According to r2SCAN+SOC, Gd3AlO (space group P-4m2) (at 3 GPa) has a net magnetic moment μ of 0.00 Bohr magnetons per atom.
At the DFT (r2SCAN) level, Pt3Co7 (space group Amm2) shows a net magnetic moment μ of 1.42 Bohr magnetons per atom.